DFT results

PbSnSTe (R3m); revTPSS (remark: doubtful: the gap is so narrow that the bands may be inverted); CBM effective mass: 0.12 mₑ
ZnCdC2O6 (R-3); PBEsol+D3(BJ); CBM effective mass: 0.70 mₑ
Al₆P₂As₃Sb (Cm); PBEsol; CBM effective mass: 0.32 mₑ
ordered Ta₀.₅Nb₁.₅O₅ (P1); WC; CBM effective mass: 1.32 mₑ
ZrSn₂GeO₈ (Pm); WC; CBM effective mass: 0.27 mₑ
MgCd₃Zn₂O₆ (P3m1); PBE+D3(BJ); CBM effective mass: 0.16 mₑ
CdHgZr₂S₆ (R32); LDA; CBM effective mass: 0.38 mₑ
SrPbZrTiO₆ (Pm); r2SCAN (remark: doubtful); CBM effective mass: 1.05 mₑ
ordered SnS₁.₂₅Se₀.₇₅ (P3m1); PBE+D3(BJ); CBM effective mass: 0.61 mₑ
Tl₂Ga₂SeS₃ (Pma2); r2SCAN; CBM effective mass: 0.35 mₑ
Zn₃Si₂GeN₆ (C2/m); LDA (remark: doubtful); CBM effective mass: 0.42 mₑ
Cd₃Br₄Cl₂ (P1̄); r²SCAN+D3(BJ); CBM effective mass: 0.32 mₑ
Ca2MgCdSi4O12 (C2); mBJ; CBM effective mass: 0.50 mₑ
Ga₃Al₂PAs₄ (Cm); PBEsol; CBM effective mass: 0.08 mₑ
HfPb₂Si₃N₈ (Pm); PBE; CBM effective mass: 0.37 mₑ
CsKSnCl₆ (F4̄3m); PBE+D3(BJ); CBM effective mass: 0.58 mₑ
Zn2CdSn3O6 (Cm); LDA; CBM effective mass: 0.20 mₑ
ordered GeSe₀.₂₅S₀.₇₅ (R3m); LDA (remark: doubtful: the gap is so narrow that the bands may be inverted); CBM effective mass: 0.61 mₑ
YTaBr₂Cl₆ (P1); PBE+D3(BJ); CBM effective mass: 2.22 mₑ
LuScGa₂O₆ (P3̄m1); PBEsol; CBM effective mass: 0.35 mₑ
ordered Mo₀.₅W₀.₅O₃ (P4mm); rSCAN (remark: doubtful); CBM effective mass: 0.26 mₑ
ScNbN₂Br₂ (Pmm2); LAK (remark: doubtful); CBM effective mass: 0.36 mₑ
Cd₄MgHg₃S₄Se₄ (P3m1); PBEsol (remark: doubtful: the gap is so narrow that the bands may be inverted); CBM effective mass: 0.04 mₑ
Ba₃SrCa₂Mo₂O₁₂ (P4̄m2); r2SCAN (remark: doubtful: the result may have an error that comes from the set-up or the analysis); CBM effective mass: 0.90 mₑ